Crystal & Case & Theory & Remark & F-Mg ICOHP (avg.), added F attached to 3 Mg [eV] & Average F–Mg ICOBI of added F atoms coordinated to 3 Mg \\
\hline
initially bare (100)-oriented MgO after a surface uptake of 8.5 × 10¹⁴ HF/cm² & 1.41 nm² surface cell & r2SCAN+rVV10 & a rebuilt layer, which a real surface needn't reach; from a provisional projection & -1.23 & 0.10 \\